DFT results

Lu$_{2}$AuO$_{2}$ (lutetium gold oxide) in I4/mmm / PBEsol / ΔH$_{f}$ -2.61 eV atom⁻¹
Zn3InAlSe3S3 in P1 / PET-OMat-S (machine-learned potential) / ΔH$_{f}$ -0.75 eV atom⁻¹
MoTiCN in Pmm2 / r2SCAN / ΔH$_{f}$ -0.65 eV atom⁻¹
PbSnZn$_{2}$Te$_{4}$ (lead tin zinc telluride) in C2/m / r2SCAN / ΔH$_{f}$ -0.28 eV atom⁻¹
ordered BaLaAgSe$_{0.5}$S$_{2.5}$ in Cm / r²SCAN+SOC (remark: doubtful: it includes the strain energy of another functional's geometry) / ΔH$_{f}$ -1.90 eV atom⁻¹
ScTiP (scandium titanium phosphide) in P4/nmm / TPSS / ΔH$_{f}$ -1.21 eV atom⁻¹
MnHfF$_{6}$ (manganese hafnium fluoride) in R$\bar{3}$ / WC (remark: doubtful: it includes the strain energy of another functional's geometry) / ΔH$_{f}$ -3.36 eV atom⁻¹
ordered Ga$_{0.25}$Sc$_{0.5}$Al$_{0.25}$N in Pmmm / rev-vdW-DF2 (remark: doubtful: it includes the strain energy of another functional's geometry) / ΔH$_{f}$ -1.33 eV atom⁻¹
CaInSnH (calcium indium tin hydride) in P3m1 / PET-MAD-S 1.6 (machine-learned potential) / ΔH$_{f}$ -0.36 eV atom⁻¹
VRuAs in F-43m / MS-B86bl / ΔH$_{f}$ -0.42 eV atom⁻¹
Cs$_{2}$LaBiTe$_{4}$ (cesium lanthanum bismuth telluride) in P2/m / vdW-DF2 (remark: doubtful: it includes the strain energy of another functional's geometry) / ΔH$_{f}$ -1.16 eV atom⁻¹
Sr-Ni-Ga compound SrNiGa$_{3}$ in I4mm / r2SCAN / ΔH$_{f}$ -0.46 eV atom⁻¹
Zn$_{2}$Cd$_{2}$Mg$_{2}$Te$_{5}$Se in C2 / PET-MAD-S 1.6 (machine-learned potential) / ΔH$_{f}$ -0.79 eV atom⁻¹
GeSn$_{2}$Se$_{2}$Te in P3m1 / PBEsol / ΔH$_{f}$ -0.32 eV atom⁻¹
HfSnSe$_{4}$ (hafnium tin selenide) in C2/m / HSE06 (remark: doubtful: it includes the strain energy of another functional's geometry) / ΔH$_{f}$ -0.90 eV atom⁻¹
Al$_{2}$AgSe$_{3}$I in Cm / LDA (remark: doubtful: it includes the strain energy of another functional's geometry) / ΔH$_{f}$ -0.69 eV atom⁻¹
WZrSeTe$_{3}$ in P3m1 / r²SCAN+rVV10 / ΔH$_{f}$ -0.60 eV atom⁻¹
YAl2N3 in Imm2 / HSE06 / ΔH$_{f}$ -1.38 eV atom⁻¹
TiNbP$_{2}$ (titanium niobium phosphide) in R3m / optPBE-vdW / ΔH$_{f}$ -1.01 eV atom⁻¹
Ca$_{2}$ScNbO$_{6}$ (calcium scandium niobium oxide) in R$\bar{3}$ / r2SCAN / ΔH$_{f}$ -3.40 eV atom⁻¹
BiCuSeTe in R-3m / GAM / ΔH$_{f}$ -0.08 eV atom⁻¹
Ta2VN3 in P-62c / HSE06 / ΔH$_{f}$ -1.20 eV atom⁻¹
Sr$_{4}$SnTe$_{5}$ (strontium tin telluride) in R$\bar{3}$m / HSE06 / ΔH$_{f}$ -1.60 eV atom⁻¹
Ti-Au-In compound TiAuIn in F$\bar{4}$3m / r2SCAN / ΔH$_{f}$ -0.39 eV atom⁻¹